DFT results

Calculations on a neutral missing Zr atom (V_Zr) (site 2 of 2) in HfZr3O8 (space group Amm2) (24-atom cell) with PBEsol yield a total spin magnetic moment of the cell of 3.999 μB and a maximum site-projected spin moment of 0.571 μB. Calculations on a neutral missing Mg atom (V_Mg) in Mg2SSe (space group R-3m) (28-atom cell) with PW91 (remark: doubtful) yield a total spin magnetic moment of the cell of 0.152 μB and a maximum site-projected spin moment of 0.027 μB. Calculations on a neutral missing Ti atom (V_Ti) in Mg2TiSiO6 (space group R3) (40-atom cell) with RPBE yield a total spin magnetic moment of the cell of 4 μB and a maximum site-projected spin moment of 0.650 μB. With PBE, we obtain for a neutral Cu interstitial in KTlI2 (space group P4/mmm) (32-atom cell) a total spin magnetic moment of the cell of 1 μB and a maximum site-projected spin moment of 0.139 μB. Calculations on a Sb atom occupying a W lattice site (Sb_W) in WMoS2Se2 (space group P-6m2) (1 in 4) with HSE06 (remark: doubtful) yield a total spin magnetic moment of the cell of 0.500 μB and a maximum site-projected spin moment of 0.109 μB. With r2SCAN, we obtain for a neutral Sc vacancy (site 3 of 3) in Y2Sc3InN6 (space group Pm) (36-atom cell) (remark: doubtful: the moment doesn't fit the electron count, so bands are partly filled on this k-mesh) a total spin magnetic moment of the cell of 1.96 μB and a maximum site-projected spin moment of 0.229 μB. Calculations on C substituting for N (next to 3 Ge) in Ge5SiN8 (space group I-4) (1 in 16) with PBE+D3(BJ) yield a total spin magnetic moment of the cell of 0.999 μB and a maximum site-projected spin moment of 0.367 μB. Calculations on a neutral missing Mg atom (V_Mg) (site 3 of 3) in MgZnO2 (space group P3m1) (36-atom cell) with PBE (remark: doubtful: the moment doesn't fit the electron count, so bands are partly filled on this k-mesh) yield a total spin magnetic moment of the cell of 1.754 μB and a maximum site-projected spin moment of 0.319 μB. With PBE, we obtain for a Bi atom occupying a Ge lattice site (Bi_Ge) (site 2 of 2) in HfZrGe2O8 (space group I-4) (1 in 4) a total spin magnetic moment of the cell of 0.958 μB and a maximum site-projected spin moment of 0.142 μB. Calculations on an As atom occupying a C lattice site (As_C) in Ti2CO2 (space group I-4m2) (1 in 5) with PBEsol+U (remark: doubtful) yield a total spin magnetic moment of the cell of 0.343 μB and a maximum site-projected spin moment of 0.026 μB. With rVV10, we obtain for neutral Mo on the S site (Mo_S) in WMoSSe3 (space group Pmn21) (24-atom cell) a total spin magnetic moment of the cell of 2 μB and a maximum site-projected spin moment of 1.371 μB. With PBE+D3(BJ), we obtain for P substituting for S (site 5 of 5) in Sn4S5Se3 (space group P1) (1 in 10) a total spin magnetic moment of the cell of 1 μB and a maximum site-projected spin moment of 0.268 μB. Calculations on a N atom occupying an O lattice site (N_O) (next to 1 Zr) in Pb2ZrTiO6 (space group P4mm) (1 in 18) with r²SCAN+rVV10 (remark: doubtful) yield a total spin magnetic moment of the cell of 1 μB and a maximum site-projected spin moment of 0.520 μB. With LDA, we obtain for a Cd atom occupying a Na lattice site (Cd_Na) in NaCrSe2 (space group R-3m) (1 in 7) (remark: doubtful: the moment doesn't fit the electron count, so bands are partly filled on this k-mesh) a total spin magnetic moment of the cell of 21.49 μB and a maximum site-projected spin moment of 2.791 μB. With LDA (VWN), we obtain for a neutral missing H atom (V_H) in inverse perovskite LiBaH3 (40-atom cell) a total spin magnetic moment of the cell of 0.926 μB and a maximum site-projected spin moment of 0.036 μB. With LDA, we obtain for a Ga atom occupying a Ge lattice site (Ga_Ge) in Na2GeO3 (space group Cmc21) (1 in 6) a total spin magnetic moment of the cell of 1 μB and a maximum site-projected spin moment of 0.364 μB.